First-principles data

zincospiroffite (Zn₂Te₃O₈), antisite zinc on the tellurium sublattice, 4e (0, 0.87, 0.25) by r²SCAN with HSE06 band edges (remark: further charges may be stable) → number of unpaired electrons in the -1 charge state 1, number of unpaired electrons in the -2 charge state 0.00
orthorhombic Ca₄(CN₂)N₂ in No. 62, nitrogen interstitial by r²SCAN with HSE06 band edges → number of unpaired electrons in the +2 charge state 1, number of unpaired electrons in the +1 charge state 2, number of unpaired electrons in the 0 charge state 1, number of unpaired electrons in the -1 charge state 0.00, number of unpaired electrons in the -3 charge state 0.00
Ba2MgSi2O7 in P-421m, Li on Mg's site by r²SCAN with HSE06 band edges (remark: further charges may be stable) → number of unpaired electrons in the 0 charge state 1, number of unpaired electrons in the -1 charge state 0.00
monoclinic SbPO₄ (antimony phosphate) in No. 11, substitutional sulfur impurity at the oxygen site, 2e (0.39, 0.25, 0.55) by r²SCAN+rVV10 with HSE06 band edges (remark: further charges may be stable) → number of unpaired electrons in the +1 charge state 1, number of unpaired electrons in the 0 charge state 0.00
rhombohedral InTe (indium monotelluride) in No. 160, substitutional nitrogen impurity at the tellurium site, 3a (0, 0, 0.28) by r²SCAN+rVV10 with HSE06 band edges → number of unpaired electrons in the 0 charge state 1, number of unpaired electrons in the -1 charge state 0.00
monoclinic Ag₄P₂S₇ in No. 15, sulfur interstitial by r²SCAN with HSE06 band edges → number of unpaired electrons in the +1 charge state 1, number of unpaired electrons in the 0 charge state 0.00, number of unpaired electrons in the -2 charge state 0.00
zinc-blende GaAs in F-43m, interstitial C by r²SCAN with HSE06 band edges → number of unpaired electrons in the +1 charge state 1, number of unpaired electrons in the 0 charge state 2, number of unpaired electrons in the -1 charge state 1
Sr2PO3N in Pnma, C on O's site, site 8d at 0.23 0.53 0.33 by r²SCAN with HSE06 band edges → number of unpaired electrons in the +2 charge state 0.00, number of unpaired electrons in the +1 charge state 1, number of unpaired electrons in the 0 charge state 0.00, number of unpaired electrons in the -1 charge state 1, number of unpaired electrons in the -2 charge state 0.00
Cu2BeSiS4 in I-42m, Al on Si's site by r²SCAN with HSE06 band edges → number of unpaired electrons in the 0 charge state 1, number of unpaired electrons in the -1 charge state 0.00
2H-WTe2 in P63/mmc, Nb on W's site by r²SCAN+rVV10 with HSE06 band edges (remark: further charges may be stable) → number of unpaired electrons in the 0 charge state 1, number of unpaired electrons in the -1 charge state 0.00
tetragonal ordered Cd₀.₅Zn₀.₅Te in No. 115, substitutional indium impurity at the cadmium site by r²SCAN+rVV10 with HSE06 band edges → number of unpaired electrons in the +1 charge state 0.00, number of unpaired electrons in the 0 charge state 1, number of unpaired electrons in the -1 charge state 0.00
orthorhombic Mg₂SnS₄ in No. 62, tin interstitial by r²SCAN with HSE06 band edges (remark: further charges may be stable) → number of unpaired electrons in the +4 charge state 0.00, number of unpaired electrons in the +3 charge state 1, number of unpaired electrons in the +2 charge state 0.00, number of unpaired electrons in the 0 charge state 0.00
zincblende aluminum antimonide, antisite antimony on the aluminum sublattice by r²SCAN+rVV10 with HSE06 band edges → number of unpaired electrons in the +2 charge state 0.00, number of unpaired electrons in the +1 charge state 1, number of unpaired electrons in the 0 charge state 0.00, number of unpaired electrons in the -1 charge state 1
monoclinic KBaYSi₂O₇ in No. 14, substitutional magnesium impurity at the yttrium site by r²SCAN with HSE06 band edges (remark: further charges may be stable) → number of unpaired electrons in the 0 charge state 1, number of unpaired electrons in the -1 charge state 0.00
orthorhombic ordered ZrSe₁.₅S₀.₅ in No. 31, selenium vacancy, 2a (0, 0.75, 0.37) by r²SCAN+rVV10 with HSE06 band edges (remark: further charges may be stable) → number of unpaired electrons in the +2 charge state 0.00, number of unpaired electrons in the +1 charge state 1
monoclinic ordered Sc₀.₁₂₅Al₀.₈₇₅N in No. 8, antisite aluminum on the nitrogen sublattice, Wyckoff site 4b, x = 0.03, y = 0.26, z = 0.18 by r²SCAN with HSE06 band edges (remark: further charges may be stable) → number of unpaired electrons in the +4 charge state 0.00, number of unpaired electrons in the +3 charge state 1, number of unpaired electrons in the +2 charge state 0.00, number of unpaired electrons in the +1 charge state 1, number of unpaired electrons in the 0 charge state 0.00, number of unpaired electrons in the -1 charge state 1
HgCd3Te4 in I-42m, Hg vacancy by r²SCAN+rVV10 with HSE06 band edges → number of unpaired electrons in the -1 charge state 1, number of unpaired electrons in the -2 charge state 0.00
tetragonal ThCl₄ (thorium tetrachloride) in No. 141, substitutional tantalum impurity at the thorium site by r²SCAN+rVV10 with HSE06 band edges → number of unpaired electrons in the +1 charge state 0.00, number of unpaired electrons in the 0 charge state 1, number of unpaired electrons in the -1 charge state 2
2H-aluminum nitride, silver interstitial by r²SCAN with HSE06 band edges → number of unpaired electrons in the +3 charge state 0.00, number of unpaired electrons in the +2 charge state 1, number of unpaired electrons in the +1 charge state 0.00, number of unpaired electrons in the 0 charge state 1, number of unpaired electrons in the -1 charge state 0.00
trigonal ScTiSbO₆ in No. 163, antisite titanium on the antimony sublattice by r²SCAN with HSE06 band edges (remark: further charges may be stable) → number of unpaired electrons in the 0 charge state 1, number of unpaired electrons in the -1 charge state 0.00
tetragonal AgGaGeS₄ (AGGS) in No. 82, antisite gallium on the silver sublattice by r²SCAN with HSE06 band edges (remark: further charges may be stable) → number of unpaired electrons in the +2 charge state 0.00, number of unpaired electrons in the +1 charge state 1, number of unpaired electrons in the 0 charge state 0.00
monoclinic NaSi (sodium silicide) in No. 15, substitutional gallium impurity at the silicon site, frac. coords [0.06, 0.2, 0.69], Wyckoff symbol 8f by r²SCAN with HSE06 band edges → number of unpaired electrons in the +1 charge state 0.00, number of unpaired electrons in the 0 charge state 1, number of unpaired electrons in the -1 charge state 0.00
cubic Cs₂GeCl₆ (cesium hexachlorogermanate) in No. 225, substitutional aluminum impurity at the germanium site by r²SCAN+rVV10 with HSE06 band edges → number of unpaired electrons in the +1 charge state 0.00, number of unpaired electrons in the 0 charge state 1, number of unpaired electrons in the -1 charge state 0.00
monoclinic Ga₄SiO₈ in No. 12, substitutional phosphorus impurity at the silicon site by r²SCAN with HSE06 band edges → number of unpaired electrons in the +1 charge state 0.00, number of unpaired electrons in the 0 charge state 1, number of unpaired electrons in the -1 charge state 0.00